ordered InP₀.₅As₀.₅ (Pmn2₁, orthorhombic) | DFT-LDA | unit-cell parameter a 4.198 Å | b 8.402 Å | cell length c 5.918 Å | mass density 5.338 g/cm^3 | average nearest-neighbor distance 2.546 Å
Ta2Zr4CN5 (P3m1), on the lattice of Ta2Mo4CN5 | DFT (PBEsol) | DOS within ~0.4 eV of EF 0.436 states/eV per atom